With r²SCAN+rVV10, we obtain for a neutral O atom on C's site in SiC (4H polytype, (000-1) face, H-covered) (0.98 nm² cell) (remark: includes a rearrangement of the surface) a Hirshfeld charge of the O atom (in the top atomic layer) of -0.22 e, a Hirshfeld charge of the O atom (in the third atomic layer) of -0.19 e and a Hirshfeld charge of the O atom (in the fifth atomic layer) of -0.21 e.